Computed values

When a surface O atom (bonded to 2 Zr, and to Si of the adsorbate; level with the adsorbate-free surface's top heavy atom) beside the adsorbed product of the step O-H* + SiMe3(NMe2) → O-SiMe3* + HNMe2 on hydroxylated monoclinic ZrO2 (001) facet with 7.5 μ-OH groups per nm² (surface concentration Γ = 0.93 nm⁻²) is calculated with HSE06 ΔSCF on r2SCAN+rVV10 geometries (remark: its lab check passed, but had no case like this; the product may have lower forms), the BE(O 1s) relative to E_vac of the surface prior to adsorption (single-line experimental calibration) is 535.51 eV and the O 1s CLS relative to the substrate component is 0.47 eV.
We ran LAK ΔSCF on r2SCAN geometries on a Zn atom (with a share of the trapped electrons; neighbours O at 1.96, 2.01 and 2.10 Å; nearest metal In at 2.75 Å; 1.94 Å from the defect) at an O vacancy with one H 4.3 Å away (charge -1; as H on metal; the missing O was bonded to 2 In and 2 Zn; the metals nearest to the vacant site are In at 1.7 Å, Zn at 1.9 Å, Zn at 2.0 Å, Zn at 2.6 Å and Zn at 3.3 Å) in amorphous phase of In-Ga-Zn-O with 1:1:2 cation stoichiometry (remark: not checked against measurements; a learned potential made the glass; it may ionize in a larger cell; metals trap two of the electrons, and in HSE06 such forms are almost never as stable as charge +1; includes a lasting rearrangement of the glass; without the cell's charged background, about 0.2 eV higher per unit of positive charge) and found that its ΔBE(Zn 2p) relative to the Zn mean in the defect-free film is -0.28 eV.
When Mo_i in amorphous Ta3N5 (q = +5, average of the lowest-energy sites of the cells) is calculated with DFT (r2SCAN) (remark: this method missed its lab check; a learned potential made the glass), the d_NN of Mo is 1.84 Å.
We ran RPBE on rescaled r2SCAN geometries on a free-standing 0.96 nm diameter [111] nanowire of OsAl (Pm-3m) (28 atoms per repeat, as Al14Os14, 300 K, current along the wire) (remark: not checked against measurements; functionals differ widely on its moments) and found that its ballistic Landauer conductance is 6.98 G₀, its specific ballistic conductance G_b/A is 0.728 ×10¹⁵ S/m², its ratio of ballistic conductance per cross-sectional area to that of the bulk is 0.537, its electrical conductivity normalized to the bulk value for the same constant relaxation time is 0.173 and its ratio of majority-spin to total ballistic conductance is 45 %.
We ran PBEsol on HSE06 geometries on a Mo–Ga defect pair (Mo_In–Ga_In) in cubic In2O3 (charge +1, spin 1, on the In site with 6 O at a mean 2.18 Å and the In site with 6 O at a mean 2.19 Å, about C1 symmetry, nucleus: O with 1 Mo at 2.00 Å, 1 Ga at 2.24 Å and 2 In at 2.24 to 2.27 Å, 2.0 Å from the atom with the most spin) (remark: not a gapped ground state in this method) and found that its ¹⁷O isotropic hyperfine coupling constant is -1.43 MHz, its A_dip(¹⁷O) (A∥ = A_iso + 2A_dip) is -2.47 MHz and its spin-up minus spin-down electron count in the atom's Voronoi cell is 0.037 electrons.
When the reaction H* + H* → H2(g) (recombinative desorption) at two top atoms that face each other across a trough (Ge-H and Ge-H) on H-covered Ge(110) (1.36 nm² cell) is calculated with HSE06-D3(BJ)//r2SCAN+rVV10 (remark: r2SCAN+rVV10 missed its lab check on barriers), the activation barrier is 1.77 eV and the reverse activation barrier measured from the adsorbed final state is 0.08 eV.
We ran PBEsol on HSE06 geometries on Si on Hf's site next to Sr on Hf's site in HfZrO4 (Pc) (polar orthorhombic phase, Hf and Zr in alternate (001) planes, charge -1, spin 1/2, about C1 symmetry, nucleus: Sr with 8 O at 2.35 to 2.93 Å, part of the defect, 4.54 Å from the atom with the most spin) (remark: this charge is never the stable one) and found that its spin-up minus spin-down electron count in the atom's Voronoi cell is 0.006 electrons.
We ran r2SCAN with HSE06 band edges on Be at the Y position in trigonal YOF (remark: the host's gap may be too narrow; the carriers probably lie mostly on the host's atoms; this method missed its lab check) and found that its (+/-) defect level above the top of the valence band is 1.44 eV and its (+/-) defect level below the bottom of the conduction band is 5.20 eV.
When the reaction cyclo[C(CH3)(NCH3)N(CH3)SiH2]* → SiH2N(C(CH3)(NCH3))(CH3)* on Ni/Si-terminated NiSi(010) (axes b < a < c) is calculated with harmonic transition-state theory on optB88-vdW//rev-vdW-DF2 (remark: the same calculation in rev-vdW-DF2 missed its lab check on barriers; a bond is so stretched that an adsorbate may be little more than its pieces; the barrier may be far too high, as the path may not begin at the reactant's lowest pose; the path may not begin at the reactant's pose), the log10 of the forward rate constant in s⁻¹ at 200 °C is 8.6, the log10 of the forward rate constant in s⁻¹ at 300 °C is 9.5 and the log10 of the forward rate constant in s⁻¹ at 400 °C is 10.0.
When near-interfacial O_i defect in an a-Al2O3/a-SiO2 stack (0.7 Å deep in a-SiO2 from interface 2, coordination 1 Al + 1 Si (q = +1), 1 Al + 1 Si (q = -2)) is calculated with hybrid DFT (HSE06) (remark: one site in one model; the defect moves or rebonds away from this site; this method missed its lab check; includes rebonding), the vertical trap level E_T − E_V(a-Al2O3) for charge +1 → 0 is 2.71 eV, the reorganization energy in the final charge state, q = +1 → 0 is 2.41 eV and the total mass-weighted displacement, +1/0 is 14.3 amu^½ Å.
When an ordered monolayer of the phosphonic acid C6H7O3P (R-PO(OH)2 → RPO3H* + ½ H2, R = phenyl) on pristine Ta-terminated θ-TaN (0001) surface (3.84 molecules/nm², 2 per cell) is calculated with optB88-vdW on rev-vdW-DF2 geometries (remark: not checked against measurements; the uncoated surface has a lower, rebuilt form; not every molecule is bonded to the surface; a ring has leant over, and binds through its carbons; a proton has passed between the heads, so the equation gives their average form), the ΔE_rxn per molecule (vs uncoated surface + gas, negative if favourable) is -3.81 eV.
When a Zn–Al defect pair (Zn_Ga–Al_Ga) in wurtzite GaN (P6_3mc, #186) (N↑ − N↓ equivalent to 1 μB at q = 0 and 0 μB at q = -1) is calculated with DD-r2SCAN, the (0/-) defect level above the top of the valence band is 0.59 eV and the (0/-) defect level below the bottom of the conduction band is 3.10 eV.
We ran DFT (LDA) on wurtzite AlN with Mg on 25% of the cation sites and Hf on 25% of the cation sites, with the dopants filling adjacent basal planes in turn (stress-free, Al24Mg12Hf12N48 cell, uniform polarization reversal through the layered hexagonal structure) (remark: the same calculation in r2SCAN+rVV10 missed its lab check; real films switch at far lower fields) and found that its forward-switching intrinsic E_c, from the steepest gradient of the energy–polarization path is 9.2 MV/cm and its theoretical intrinsic coercivity from the steepest slope of the polarization-reversal path, backward is 9.2 MV/cm.
We ran harmonic transition-state theory on rev-vdW-DF2 on the reaction Pt(MeCp)(CH3)3* + O* → Pt(cyclo[C(CH2)CHCHCHCH])(CH3)3* + OH* on Pt(111) (remark: this method missed its lab check on barriers) and found that its log10 of the forward rate constant in s⁻¹ at 200 °C, per site at unit coverages is 5.7, its log10 of the forward rate constant in s⁻¹ at 300 °C, per site at unit coverages is 6.9 and its log10 of the forward rate constant in s⁻¹ at 400 °C, per site at unit coverages is 7.7.
We ran DFT (r2SCAN) on a H–vacancy defect pair (H_i–Va_Sc) in cubic Sc2O3 (defect charge 0, Sc site with CN = 6, host d(Sc–O) = 2.08–2.16 Å) and found that its Bader charge of one Sc atom 3.4 Å from the defect center is 2.08 e, its Sc Bader charge averaged over 2 atoms located 3.5 Å from the center of the defect is 2.07 e, its O Bader charge averaged over 2 atoms located 3.7 Å from the center of the defect is -1.38 e, its Bader charge of one Sc atom 3.7 Å from the defect center is 2.02 e and its Bader charge of one O atom 4.8 Å from the defect center is -0.79 e.
When a HfSSe (Se-Hf-S from the bottom) on HfSe2 bilayer in AbC AbC stacking (anion positions in capital letters, lowest plane first, strained to remove the lattice mismatch) is calculated with r2SCAN+rVV10 (remark: not checked against measurements), the VB edge position at Γ relative to E_vac on the upper side is -5.757 eV, the projected weight of the highest-energy valence band state on layer 1 from the bottom is 99 %, the projected weight of the highest-energy valence band state on layer 2 from the bottom is 1 %, the CBM at M vs. vacuum (top surface) is -4.971 eV, the share of the CBM partial charge density in layer 1 from the bottom is 48 % and the share of the CBM partial charge density in layer 2 from the bottom is 52 %.
When the reaction O-Mg(C5H5)* + H2 → O-MgH* + CpH (co-reactant's ligand exchange; following O-H* + MgCp2 → O-Mg(C5H5)* + CpH; the grafted Mg is bonded to one O and one OH of the surface) on α-cristobalite SiO2(101) with a single-silanol surface concentration of 4.9 × 10¹⁴ cm⁻² (simulation cell of area 1.63 nm²) is calculated with transition-state theory on rev-vdW-DF2//r2SCAN+rVV10 (remark: r2SCAN+rVV10 missed its lab check on barriers; the products lie above the transition state), the log10 of the barrier-crossing rate in s⁻¹ per vacant site from the gas phase at 100 °C and 1 Torr is -10.3, the log10 of the barrier-crossing rate in s⁻¹ per vacant site from the gas phase at 200 °C and 1 Torr is -7.3, the log10 of the barrier-crossing rate in s⁻¹ per vacant site from the gas phase at 300 °C and 1 Torr is -5.4 and the log10 of the barrier-crossing rate in s⁻¹ per vacant site from the gas phase at 400 °C and 1 Torr is -4.1.
When the gas-phase oxidative addition Rh(EtCp) + HF → RhH(EtCp)F is calculated with ωB97X-D3(BJ), the Hirshfeld atomic charge q(Rh) in the product is 0.36 e.
We ran DFT-PBEsol on the Ga impurity on the (100) surface of Cu (Fm-3m, #225) (substitutional Ga on a top-layer Cu site at the step foot of unreconstructed vicinal (9 -1 1), 11.4 Å wide terraces, one Ga every 7.6 Å along the [011] step direction) and found that its z − z(unrelaxed step edge) is -1.54 Å, its signed horizontal distance from the ideal, unrelaxed step edge (downhill positive) is 1.43 Å and its shortest Ga-Cu interatomic distance is 2.45 Å.
We ran rev-vdW-DF2//r2SCAN+rVV10 on the ligand transfer F* + TiCl4 → Cl* + TiFCl3, which hands Cl to a top Mg atom (originally bonded to 5 F) on MgF2(110) facet (cell area 1.58 nm²) (remark: not checked against measurements) and found that its E_ads of the reactant prior to reaction (more negative = stronger binding) is -1.08 eV.
We ran RPBE on r2SCAN geometries on Li diffusion via vacancies in IrO2 (P4_2/mnm, #136) (on the Ir sublattice, in a pair with one Ir vacancy) (remark: the same calculation in r2SCAN missed its lab check; a structure wasn't relaxed in its final electronic state) and found that its E_a for diffusion at constant c_v is 3.74 eV.
When an ordered monolayer of the carboxylic acid C12H24O3 (R-COOH → RCOO* + ½ H2, R = 11-hydroxyundecyl) on pristine (111) facet of Ir (3.93 molecules/nm², 1 per cell) is calculated with optB88-vdW on rev-vdW-DF2 geometries (remark: not checked against measurements; noisy by about 0.05 eV), the bare-surface work function Φ_0 is 5.77 eV.
We ran HSE06 on r2SCAN geometries on an H atom (neighbours In at 1.73 Å (which has 5 O), In at 2.03 Å (5 O), Ga at 2.16 Å (5 O); nearest O at 2.41 and 2.46 Å) at an O vacancy with one H 4.2 Å away (charge 0; as H on metal; the missing O was bonded to 2 In and 1 Ga; the metals nearest to the vacant site are Ga at 1.9 Å, Zn at 1.9 Å, Zn at 2.3 Å, In at 3.1 Å and Ga at 3.8 Å) in amorphous phase of In-Ga-Zn-O with 1:3:2 cation stoichiometry (remark: a learned potential made the glass; this form is never the stable one in HSE06) and found that its s-projected atomic spin population (PAW sphere) is 0.001 electrons.
We ran HISS on a H–Hf defect pair (H_i–Hf_Al) in sapphire (Al2O3) (N↑ − N↓ equivalent to 1 μB at q = -1 and 0 μB at q = -2, higher-lying local minimum at q = -1) (remark: one vibration describes it poorly; such values missed their lab check) and found that its S_HR in charge state -1, from the geometry of charge state -2 is 42, its effective harmonic phonon energy of the q = -1 potential energy curve in the -1/-2 configuration coordinate diagram is 37 meV, its S_HR in charge state -2, from the geometry of charge state -1 is 43, its effective harmonic phonon energy of the q = -2 potential energy curve in the -1/-2 configuration coordinate diagram is 51 meV and its emission linewidth at 0 K for hole capture by the -2 charge state is 0.63 eV.
When TaC (Fm-3m, #225) (under (001)[110] shear, all other stress components relaxed) is calculated with DFT (r2SCAN) (remark: past the first instability in r2SCAN), the ρv² of the slowest elastic wave under 21% shear strain is 75.4 GPa and the ρv² of the slowest elastic wave under 24.5% shear strain is 20.3 GPa.
When a Sc–N defect pair (Sc_Hf–N_O) in monoclinic HfO2 (P2_1/c, #14) (charge +1, spin 1/2, on the O site with 3 Hf at a mean 2.08 Å, about C1 symmetry, nucleus: O with 1 N at 1.39 Å, 2 Hf at 2.25 to 2.26 Å and 1 Sc at 2.26 Å, 1.39 Å from the atom with the most spin) is calculated with r2SCAN on HSE06 geometries, the electric quadrupole interaction constant eQV_zz/h of O-17 is -11.8 MHz and the spin-up minus spin-down electron count in the atom's Voronoi cell is 0.114 electrons.
When Mg at the Ga position in zinc-blende GaP (F-43m, #216) (charge -1, atom: P with 3 Ga at 2.32 to 2.33 Å and 1 Mg at 2.46 Å, 2.5 Å from the defect) is calculated with r2SCAN ΔSCF (remark: such values missed their lab check, which had only other elements; one k-point can split like atoms by about 0.3 eV), the ΔE_B(P 2p) relative to the perfect crystal is -0.83 eV, the initial-state P 2p binding-energy shift with respect to the pristine crystal is -0.93 eV and the core-hole screening component of the phosphorus 2p XPS chemical shift vs. the defect-free crystal is 0.10 eV.
When an O atom (neighbours Zn at 1.88 Å (which has 3 O), Zn at 1.93 Å (4 O), In at 2.01 Å (4 O); 3.39 Å from the defect) at an O vacancy (charge +2; the missing O was bonded to 2 In and 1 Zn; nearest metals Zn at 2.8 Å, In at 2.9 Å, Zn at 3.2 Å, In at 3.3 Å and Ga at 3.6 Å) in amorphous InGaZnO4 of low density (5.53 g/cm³) (1 eV broadening, energy scale calibrated to ZnO's measured peak) is calculated with LAK with a full core hole on r2SCAN geometries (remark: not checked against measurements; a learned potential made the glass), the O K-edge absorption intensity at the top of peak 1 of 4 (as a cross section) is 0.87 Mb, the σ_abs at O K-edge peak 2 of 4 is 0.72 Mb, the oxygen K-edge X-ray absorption cross section at peak 3 of 4 is 0.50 Mb and the O K-edge XAS intensity at the top of peak 4 of 4 (as a cross section) is 0.54 Mb.
When an O atom (bonded to 2 In and 2 Zn; 3.59 Å from the defect) at an O vacancy holding one H (charge -1; as H on metal; the missing O was bonded to 2 In and 2 Zn; nearest metals In at 1.9 Å, Zn at 2.1 Å, Zn at 2.1 Å, In at 2.2 Å and Zn at 3.5 Å) in amorphous In-Zn mixed oxide with a molar In-to-Zn ratio of 1:2 is calculated with DFT (r2SCAN) (remark: not checked against measurements; a learned potential made the glass; it may ionize in a larger cell; metals trap two of the electrons, and in HSE06 such forms are almost never as stable as charge +1; without the cell's charged background, about 0.2 eV higher per unit of positive charge; with the core hole its sign may differ), the initial-state ΔBE(O 1s) vs. the O mean in the defect-free film is -0.28 eV and the O 1s binding energy shift in the initial-state approximation, relative to the same atom without the defect is 0.02 eV.
We ran G0W0@ωB97X-D3(BJ)//ωB97X-D3(BJ) on gaseous Mo(vtms)(CO)5 (name: pentacarbonyl(vinyltrimethylsilane)molybdenum) (remark: not checked against measurements) and found that its IE of occupied level 25, numbered from the top with degenerate levels merged is 34.4 eV.
We ran r2SCAN+rVV10 on polar orthorhombic ZrO2 (No. 29) with Al on 12.5% of cation sites, filling adjacent cation planes perpendicular to the b axis one after another, and compensating vacancies on 3.12% of O sites (no applied stress, Zr28Al4O62 supercell, polarity inversion in 32 f.u. via the lowest-energy unconstrained route found) (remark: the polar phase is strongly distorted) and found that its transition-state volume per cation is 33.20 Å^3 and its theoretical E_g (at the transition state) is 4.07 eV.
We ran hybrid DFT (HSE06) on As at the In position in zinc-blende InP (N↑ − N↓ equivalent to 1 μB at q = +1 and 0 μB at q = 0) (remark: such values missed their lab check) and found that its emission linewidth at 0 K for electron capture by the +1 charge state is 0.16 eV and its emission linewidth at 0 K for hole capture by the 0 charge state is 0.16 eV.